1. BaCu3O4 (Cmmm), +3% biaxial strain in the (010) plane, other dimensions held: HSE06 (remark: doubtful) calculated band gap 2.63 eV
2. Mg₂HgZnS₄ (P3m1, #156), at 4 GPa: GGA-PBEsol calculated band gap 1.24 eV
3. TaAg₂In (P2/m, #10): GGA-PBEsol calculated band gap 0.00 eV
4. NiPtF6 (R-3), -0.75% biaxial strain in the (10-10) plane: r2SCAN+rVV10 calculated band gap 2.21 eV
5. TiCu₄ (I4/m, #87): r2SCAN+rVV10 calculated band gap 0.00 eV
6. As₃PSe₆ (Pm, #6), on the lattice of As3PTe6: r2SCAN+D3(BJ) calculated band gap 0.29 eV
7. In₆AlAs₆Sb (R3m, #160): HISS calculated band gap 0.16 eV
8. Sn₅C₄Si₃ (P3m1, #156): HSE06 calculated band gap 0.00 eV
9. diamond (carbon), -0.5% uniaxial strain along [110]: DD-RSH-CAM calculated band gap 5.61 eV [observed: unstrained C (diamond, Fd-3m): band gap = 5.48 eV (CVD)]
10. MgCd₃Te₄ (Amm2, #38): HSE06 calculated band gap 1.88 eV
11. Sr₂FeO₂F₂ (I4/mmm, #139), -3.6% uniaxial strain along [110]: optB88-vdW calculated band gap 0.00 eV
12. LiCuInAlTe₄ (I-4, #82), +1% uniaxial strain along [110]: HSE06 calculated band gap 2.08 eV
13. Ga₂Al₂N₃P (Cmm2, #35): HSE06 calculated band gap 0.84 eV
14. Pt3Ag2Cu (P-3m1): HSE12s calculated band gap 0.00 eV
15. Ti₄Mg₃ (P6/mmm, #191): LDA calculated band gap 0.00 eV
16. Y₃Au₂In (P4/mmm, #123): r2SCAN+SOC calculated band gap 0.00 eV